CdMgCa2O4 [Cmmm]; PBEsol; compression modulus 128 GPa
RhBr3 [C2/m]; r2SCAN+rVV10; lowest optical phonon frequency at Γ (imaginary shown as negative) 77.97 cm^-1
Cd2Mg2S3Se [Pmm2], at 2 GPa; HSE06; calculated direct gap Eg,dir 2.932 eV
TaTiN2 [Pmmn]; r2SCAN+rVV10 (remark: doubtful: it includes the strain energy of another functional's geometry); ΔEf -1.64 eV atom⁻¹